r²SCAN run on Hf2ZrN4 in Cmcm, orthorhombic finished: high-frequency dielectric constant = 10.7, ε_ionic = 48.5, refractive index n = 3.28, optical anisotropy Δn = 0.456, below-bandgap Fresnel reflectance = 0.283, optical polarizability = 15.3 Å³ per formula unit
PBEsol + spin-orbit coupling run on Sc3PtZn2 in P-3m1, trigonal finished: plasma frequency along the a axis = 3.9 eV, plasma energy along the c axis = 3.1 eV
HSE06 + spin-orbit coupling run on Sr3BiAs in Pmmn, orthorhombic finished: a-axis electrical conductivity per relaxation time σ/τ of the undoped material at 600 K = 0.00066 ×10¹⁸ per Ω m s, a-axis electrical conductivity per relaxation time σ/τ of the undoped material at 900 K = 0.023 ×10¹⁸ per Ω m s, undoped conductivity σ along lattice vector b divided by scattering time τ at 600 K = 0.00059 ×10¹⁸ per Ω m s, undoped conductivity σ along lattice vector b divided by scattering time τ at 900 K = 0.020 ×10¹⁸ per Ω m s, undoped electrical conductivity over relaxation time along the c axis at 600 K = 0.00043 ×10¹⁸ per Ω m s, undoped electrical conductivity over relaxation time along the c axis at 900 K = 0.018 ×10¹⁸ per Ω m s
r²SCAN run on BaCuCrSe3 in P21/m, monoclinic, at T = 600 K finished: frequency below which phonons contribute 50% of κL = 35 cm^-1, frequency below which phonons contribute 90% of κL = 101 cm^-1